Computed values

With r2SCAN meta-GGA, we obtain for a neutral Au vacancy (V$_{Au}$) in Ni$_{2}$AuSn$_{2}$ (P3m1) (vs. pure elements, 30 atoms/cell) a formation enthalpy of 0.81 eV.

With r²SCAN+SOC, we obtain for neutral antisite Pd on the Au sublattice (Pd$_{Au}$) in Mg$_{4}$Pd$_{3}$Au (R$\bar{3}$m) (vs. pure elements, 32 atoms/cell) (remark: doubtful: it includes the strain energy of another functional's geometry) a formation enthalpy of -0.19 eV.

Calculations on a neutral S vacancy (V$_{S}$) (site 5 of 6) in Cd$_{2}$Hg$_{3}$ZnS$_{6}$ (P3m1) (vs. pure elements, 48 atoms/cell) with r²SCAN+D4 yield a formation enthalpy of 2.18 eV.

With HSE06 hybrid DFT, we obtain for a neutral Li vacancy (V$_{Li}$) in ordered RbNa$_{0.5}$Li$_{0.5}$Te (P$\bar{4}$m2) (vs. pure elements, 24 atoms/cell) (remark: doubtful: it includes the strain energy of another functional's geometry) a formation enthalpy of 2.75 eV.

With SOGGA11, we obtain for a neutral Al vacancy (site 1 of 2) in In2GaAlSb4 (Pm) (32-atom cell, from the pure elements) (remark: doubtful: it includes the strain energy of another functional's geometry) a formation enthalpy of 2.31 eV.

Calculations on a neutral O vacancy (V$_{O}$) (site 5 of 10) in MgZrTiO$_{5}$ (Cm) (vs. pure elements, 48 atoms/cell) with r2SCAN meta-GGA yield a formation enthalpy of 5.82 eV.

Calculations on a neutral Y vacancy (V$_{Y}$) (7-fold site) in Y$_{4}$Ir$_{4}$Ga (C2/m) (vs. pure elements, 27 atoms/cell) with r2SCAN meta-GGA yield a formation enthalpy of 3.88 eV.

Calculations on neutral antisite Mn on the Sc sublattice (Mn$_{Sc}$) in Sc$_{2}$MnPt$_{9}$ (P4/mmm) (vs. pure elements, 24 atoms/cell) with DFT (PBEsol) yield a formation enthalpy of 3.11 eV.

With r²SCAN+SOC, we obtain for a neutral N interstitial defect (N$_{i}$) in CaScGa (P4/nmm) (vs. pure elements, 24 atoms/cell) (remark: doubtful: it includes the strain energy of another functional's geometry) a formation enthalpy of -1.79 eV.

Calculations on neutral antisite Sn on the Se sublattice (Sn$_{Se}$) in ordered SnSe$_{0.25}$Te$_{0.75}$ (P2/c) (vs. pure elements, 32 atoms/cell) with vdW-DF-cx (remark: doubtful: it includes the strain energy of another functional's geometry) yield a formation enthalpy of 1.54 eV.

Calculations on neutral antisite Sc on the In sublattice (Sc$_{In}$) in Sc$_{10}$In$_{3}$Te$_{3}$ (P$\bar{6}$2m) (vs. pure elements, 32 atoms/cell) with HSE06 hybrid DFT (remark: doubtful: it includes the strain energy of another functional's geometry) yield a formation enthalpy of 2.36 eV.

Calculations on a neutral W vacancy in WSiC2 (R3m) (28-atom cell, from the pure elements) with rev-vdW-DF2 (remark: doubtful: it includes the strain energy of another functional's geometry) yield a formation enthalpy of 2.63 eV.

Calculations on a neutral Rh vacancy (V$_{Rh}$) in La$_{2}$Rh$_{3}$Zn (R$\bar{3}$m) (vs. pure elements, 24 atoms/cell) with PET-MAD-S 1.6 (machine-learned potential) yield a formation enthalpy of 1.93 eV.

Calculations on neutral antisite Co on the B sublattice (Co$_{B}$) in LaFeCoB$_{2}$ (I$\bar{4}$m2) (vs. pure elements, 25 atoms/cell) with r2SCAN meta-GGA yield a formation enthalpy of 2.97 eV.

Calculations on a neutral Hf vacancy (V$_{Hf}$) (next to 4 Hf and 12 Mn) in Hf$_{3}$Mn$_{8}$Al (P3m1) (vs. pure elements, 36 atoms/cell) with DFT (PBEsol) yield a formation enthalpy of 3.87 eV.

Calculations on a neutral Sr vacancy (V$_{Sr}$) in ordered SrCu$_{2}$As$_{0.5}$Sb$_{1.5}$ (P$\bar{4}$m2) (vs. pure elements, 30 atoms/cell) with PET-OMAD-S (machine-learned potential) yield a formation enthalpy of 3.37 eV.